Calculated properties

- GaAu$_{2}$Pd$_{5}$ in I4/mmm, tetragonal: r2SCAN colour CIELAB (L*) 84, colour CIELAB (a*) 0.00, colour CIELAB (b*) 6, colour CIELAB (C*) 6
- PtLi$_{2}$O$_{3}$ in C2/m, monoclinic: r2SCAN electron mass (at 26° from the normal to the ab plane) 1.0 m_e, electron mass (along b) 1.3 m_e, electron mass (at 26° from a) 3.5 m_e
- Cr$_{3}$Hf$_{2}$Si$_{4}$ in P2$_{1}$/c, monoclinic: r2SCAN mean Bader charge (Hf) 1.45 e, mean Bader charge (Cr) 0.46 e, mean Bader charge (Si) -1.07 e
- LaErO3 in Pnma: r2SCAN electron mass (along a) 2.2 m_e, electron mass (along b) 2.3 m_e, electron mass (along c) 9.1 m_e
- Np$_{2}$CrK$_{2}$S$_{6}$ in C2/m, monoclinic: r2SCAN+rVV10 mean Bader basin volume (K) 21.8 Å³, mean Bader basin volume (Cr) 10.3 Å³, mean Bader basin volume (Np) 19.8 Å³, mean Bader basin volume (S) 31.2 Å³
- Pb$_{2}$SBr$_{2}$ in Cmcm, orthorhombic: r2SCAN+rVV10 energy of formation -0.88 eV per atom
- Bi$_{2}$Y$_{4}$AsP in P2/m, monoclinic: r2SCAN+rVV10 states at the Fermi level per eV per atom of its element (Y 4d) 0.17, states at the Fermi level per eV per atom of its element (Bi 6s) 0.001, states at the Fermi level per eV per atom of its element (Bi 6p) 0.16, states at the Fermi level per eV per atom of its element (As 4s) 0.001, states at the Fermi level per eV per atom of its element (As 4p) 0.064, states at the Fermi level per eV per atom of its element (P 3p) 0.057
- Bi$_{3}$La$_{5}$ in P6$_{3}$/mcm, hexagonal: r2SCAN+rVV10 plasma frequency 2.25 eV, rms Fermi velocity 3.08 ×10⁵ m/s, resistivity times mean free path 34.6 ×10⁻¹⁶ Ω m², lowest plasma frequency 1.73 eV, highest plasma frequency 3.05 eV, resistivity times mean free path along best axis 20.4 ×10⁻¹⁶ Ω m²
- Bi$_{2}$Zn$_{2}$Sr in I4/mmm, tetragonal: HSE06 calculated band gap 0.00 eV
- FeMn$_{3}$Si$_{4}$ in R3, rhombohedral: r2SCAN resistivity times mean free path along worst axis 36.6 ×10⁻¹⁶ Ω m², spin polarisation of current -6 %
- MgNbGe in P4/nmm: r2SCAN mean interband ε2 from 800 to 2500 nm 10
- TcTlLiCl$_{6}$ in P$\bar{3}$1c, trigonal: r2SCAN+rVV10 electron density of states mass 9.4 m_e, effective density of conduction states at 300 K 7.2e+20 per cm³, distance to the next conduction band of its spin 0.00 eV, hole mass 2.8 m_e, hole density of states mass 3.1 m_e, effective density of valence states at 300 K 1.4e+20 per cm³
- Cr8Co in I4/mmm: r2SCAN states at the Fermi level per eV per atom of its element (Cr 3d) 0.36, states at the Fermi level per eV per atom of its element (Co 3d) 1.20
- Au$_{2}$Mg$_{3}$ in P$\bar{3}$m1, trigonal: r2SCAN electrons per atom (filled shells, Au 5d) 9.8, band centre from the Fermi level (filled shells, Au 5d) -5.04 eV
- C9H7N5 in P-1: r2SCAN+rVV10 hole mass (along b) 2.1 m_e, hole mass (at 26° from the normal to the bc plane) 6.8 m_e, hole mass (at 13° from [1−11]) 19 m_e
- SnAs2Po4 in R-3m: r2SCAN+rVV10 interband ε2 (0.5 eV) 130, interband ε2 (0.75 eV) 176, interband ε2 (1 eV) 172, interband ε2 (1.25 eV) 93, interband ε2 (1.5 eV) 71, interband ε2 (2 eV) 22